Computed values

aqueous-phase Si–O bond-breaking reaction between HF and Si(OH)F2-OH, explicit solvation by 3 further H2O, 1 mol dm⁻³ etchant, by an associative mechanism / r2SCAN-D4/SMD//B3LYP-D4 (remark: this method missed its lab check; in ωB97M-V/SMD it lies below a neighboring minimum, so is no barrier from that side) / G_rel of the 2nd TS (H transfer, 25 °C, reference: reactants at infinite separation): 3.1 kJ mol⁻¹
H3PO4-mediated Ta–O bond scission in the Ta2O5 model cluster TaO(OH)2-OTaO(OH)2 in water, explicit solvation by 6 further H2O, 1 mol dm⁻³ etchant, mechanism in which the metal first coordinates the new ligand / PBE0-D3(BJ)/SMD//B3LYP-D4 (remark: this method missed its lab check; in ωB97M-V/SMD it lies below a neighboring minimum, so is no barrier from that side; includes the metal's uptake of water; the metal may hold too few waters; forms with a further bridge, which can be much lower, were left out) / G_rel of the 2nd TS (H transfer, 25 °C, reference: reactants at infinite separation): -91.6 kJ mol⁻¹ / ΔG(TS3, H transfer) vs. separated reactants at 25 °C: -65.5 kJ mol⁻¹
reaction in which OH⁻ cleaves the B–O bond of the borosilicate glass model fragment BF2-OSi(OH)3 in an aqueous medium, explicit solvation by 3 further H2O, 1 mol dm⁻³ etchant, by an associative mechanism / ωB97M-V/C-PCM//B3LYP-D4 (remark: this method missed its lab check; no saddle was found, so a constrained structure stands in for it) / Gibbs energy of the B–O cleavage transition state (TS2) at 25 °C measured from the reactants at infinite separation: -18.1 kJ mol⁻¹
F⁻-assisted Si–Ge bond oxidation by H2O2 in water for the SiH(OH)2-GeH3 cluster model of SiGe, stepwise oxidation mechanism, with 3 additional explicit waters, etchant as a preformed complex at 1 M / ωB97M-V/C-PCM//B3LYP-D4 (remark: this method missed its lab check; in ωB97M-V/SMD it lies below a neighboring minimum, so is no barrier from that side) / Gibbs energy of the Si–Ge cleavage transition state (TS2) at 25 °C measured from the reactants at infinite separation: 7.2 kJ mol⁻¹